First-principles data

With DFT-r2SCAN, we obtain for WMoO6 (P4mm) a density ρ of 5.55 g cm⁻³, a formation energy ΔE_cp relative to the most competing phases of 22 meV/atom and a cohesive energy of 6.00 eV atom⁻¹.
With DFT-r2SCAN, we obtain for Sr2Mn2O5 (Pbam) a density ρ of 5.41 g cm⁻³, a formation energy ΔE_cp relative to the most competing phases of -34 meV/atom and a cohesive energy of 5.33 eV atom⁻¹.
Calculations on CsMnCl4 (Cmcm) with r2SCAN+U+rVV10 yield a density ρ of 3.08 g cm⁻³ and a D(E_F) of 0.099 per eV per atom.
Calculations on Li3Bi (R3m) with DFT-PBE yield a density ρ of 4.62 g cm⁻³, a formation energy ΔE_cp relative to the most competing phases of 20 meV/atom and a cohesive energy of 2.36 eV atom⁻¹. As measured, Li3Bi (Fm-3m) has a density of 5.03 g/cm³ (X-ray density).
With DFT-r2SCAN, we obtain for NaFeZr2F11 (C2/m) a density ρ of 3.62 g cm⁻³, a formation energy ΔE_cp relative to the most competing phases of 5 meV/atom and a cohesive energy of 5.38 eV atom⁻¹.
Calculations on CsHgCl3 (C2/c) with r2SCAN+rVV10 yield a density ρ of 4.78 g cm⁻³ and a cohesive energy of 2.58 eV atom⁻¹.
Calculations on MnNiAs (P4/nmm) with DFT-PBE yield a density ρ of 7.69 g cm⁻³, a cohesive energy of 4.12 eV atom⁻¹ and a D(E_F) of 0.63 per eV per atom.
With DFT-r2SCAN, we obtain for K2MnAs (P4/nmm) a density ρ of 2.21 g cm⁻³, a formation energy ΔE_cp relative to the most competing phases of 45 meV/atom, a cohesive energy of 2.42 eV atom⁻¹ and a D(E_F) of 0.38 per eV per atom.
With DFT-r2SCAN, we obtain for Mn8Zn5Al3 (Pm-3m) a density ρ of 6.18 g cm⁻³, a cohesive energy of 2.90 eV atom⁻¹ and a D(E_F) of 0.51 per eV per atom.
With DFT-r2SCAN, we obtain for YbHfO3 (Pnma) a density ρ of 10.45 g cm⁻³, a formation energy ΔE_cp relative to the most competing phases of -32 meV/atom and a cohesive energy of 7.00 eV atom⁻¹.
Calculations on Ce2Co5P3 (P4mm) with DFT-r2SCAN yield a density ρ of 7.67 g cm⁻³, a cohesive energy of 4.95 eV atom⁻¹ and a D(E_F) of 0.707 per eV per atom.
With rev-vdW-DF2, we obtain for GeICl (P3m1) a density ρ of 4.28 g cm⁻³ and a formation energy ΔE_cp relative to the most competing phases of 18 meV/atom.
Calculations on YScSi2 (Amm2) with DFT-r2SCAN yield a density ρ of 3.95 g cm⁻³, a formation energy ΔE_cp relative to the most competing phases of 32 meV/atom, a cohesive energy of 5.22 eV atom⁻¹ and a D(E_F) of 0.50 per eV per atom.
Calculations on MnMoO4 (I41/a) with r2SCAN+U yield a density ρ of 5.19 g cm⁻³ and a formation energy ΔE_cp relative to the most competing phases of 37 meV/atom. When MnMoO4 (monoclinic, C2/m) is measured, the density is 4.05 g/cm³ (298 K).
Calculations on K3BO3 (P63/m) with DFT-PBE yield a density ρ of 1.72 g cm⁻³, a formation energy ΔE_cp relative to the most competing phases of -79 meV/atom and a cohesive energy of 4.52 eV atom⁻¹.
With DFT-PBE, we obtain for Hg3TeI4 (R3m) a density ρ of 4.01 g cm⁻³, a formation energy ΔE_cp relative to the most competing phases of 69 meV/atom and a cohesive energy of 1.24 eV atom⁻¹. As measured, Hg3TeI4 (cubic, F-43m) has a density of 7.03 g/cm³ (experimental; cell contents Hg2.48Te0.8I3.20).